With rev-vdW-DF2//r2SCAN+rVV10, we obtain for the removal of one surface atom as Ag(g) on initially unpassivated silver (111) surface with nitrogen adsorbed to an areal density of 3.5 atoms/nm² (0.86 nm² cell) (remark: not checked against measurements; a rebuilt layer, which a real surface needn't reach; an upper bound; r2SCAN+rVV10's magnetism here may be an artefact) an energy required for removal at the least strongly held site found, any ligands being taken from the surface of 2.71 eV.
With HSE06//r2SCAN+rVV10, we obtain for the reaction N(surface) + 3/2 F2(g) → 3 F(surface) + 1/2 N2(g) on AlN(0001), with three F for every four top Al atoms, after replacing 2.0 N per nm² by 3 F each (1.00 nm² cell) (remark: not checked against measurements; a rebuilt layer, which a real surface needn't reach; the polar slab has an unscreened field) a cumulative average reaction energy up to this coverage, starting from zero of -11.73 eV.